Calculated properties

- Nb3TeI7 (P3m1, #156), gap: G0W0, wavelength: 1064, thickness: 500: r2SCAN+rVV10 with independent particles and G0W0's gap (remark: on G0W0's gap) theoretical maximum solar cell efficiency for a film 500 nm thick 29.6 %
- calcium magnesium silicide (CaMgSi) (P4/nmm, #129): r2SCAN with independent particles and G0W0's gap (remark: on G0W0's gap) theoretical maximum solar cell efficiency for a film 500 nm thick 18.1 %, α(1064 nm) 4.28 per μm